Simulation summary

| formula | symmetry | theory | result |
|---|---|---|---|
| Zr3Zn2 | C2/m | r²SCAN | interband ε2 (3 eV) 17; interband ε2 (5 eV) 7.0 |
| Fr2LiCoF6 | C2/m | r2SCAN+U shifted to the HSE06 gap | refractive index at long wavelengths 1.59; electronic permittivity 2.51; refractive index at 589 nm 1.60; birefringence at long wavelengths 0.032; birefringence at 589 nm 0.036; Abbe number 46 |
| LiSrVF6 | P-31c | r2SCAN+U | distance to the next valence band of its spin 0.00 eV |
| Ca10V3O12(PO4)3F2 | P-6 | r²SCAN | nearest neighbours (P–O) 1.53 Å; nearest neighbours (V–O) 1.69 Å; nearest neighbours (Ca–F) 2.30 Å; nearest neighbours (Ca–O) 2.31 Å |
| Ba2SnTe3 | P-3m1 | r2SCAN+rVV10 | energy above hull 55 meV/atom; cohesive energy 4.02 eV/atom; density 5.45 g/cm³; formation energy with spin-orbit coupling -1.439 eV/atom |
| MnZr2S4 | Cm | r²SCAN | mean Bader charge (Mn) 1.04 e; mean Bader charge (Zr) 1.97 e; mean Bader charge (S) -1.25 e |
| Fe2VTe3 | P2_1/m | r2SCAN+rVV10 | states at the Fermi level per eV per atom of its element (Fe 3d) 0.28; states at the Fermi level per eV per atom of its element (V 3d) 0.26; states at the Fermi level per eV per atom of its element (Te 5s) 0.001; states at the Fermi level per eV per atom of its element (Te 5p) 0.069 |
| BiNbSe | C2/m | r²SCAN | shear modulus 34.7 GPa; Young's modulus 88.0 GPa; Poisson ratio 0.27; density 8.76 g/cm³; hydrostatic bulk modulus 61.9 GPa; universal anisotropy index 0.27 |
| Ba5GeSi2 | I4/mcm | r²SCAN | nearest neighbours (Si–Si) 2.44 Å; nearest neighbours (Ba–Si) 3.44 Å; nearest neighbours (Ba–Ge) 3.61 Å |
| Mg5PdAg4 | P4/mmm | r²SCAN | resistivity times mean free path along worst axis 11.0 ×10⁻¹⁶ Ω m² |
| Zr10MnSb5 | I422 | r²SCAN | electrons per atom (filled shells, Sb 5p) 3.6; band centre from the Fermi level (filled shells, Sb 5p) -3.73 eV |
| γ-ZrH | P4_2/mmc | r²SCAN | mean Bader basin volume (Zr) 19.2 Å³; mean Bader basin volume (H) 6.9 Å³ |
| NiCu5Al2 | P4/mmm | r²SCAN | mean Bader basin volume (Ni) 14.3 Å³; mean Bader basin volume (Cu) 13.4 Å³; mean Bader basin volume (Al) 6.6 Å³ |
| LiHfNiAl | F-43m | r²SCAN | mean Bader basin volume (Li) 3.0 Å³; mean Bader basin volume (Hf) 15.7 Å³; mean Bader basin volume (Ni) 23.7 Å³; mean Bader basin volume (Al) 13.8 Å³ |
| Ag2Zn4Al3 | C2/m | r²SCAN | reflectance (450 nm) 80 %; reflectance (550 nm) 78 %; reflectance (633 nm) 78 %; reflectance (650 nm) 78 % |
| Sc6Ni2Sn | Immm | r²SCAN | states at the Fermi level per eV per atom of its element (Sc 3d) 0.57; states at the Fermi level per eV per atom of its element (Ni 3d) 0.17; states at the Fermi level per eV per atom of its element (Sn 5s) 0.013; states at the Fermi level per eV per atom of its element (Sn 5p) 0.098 |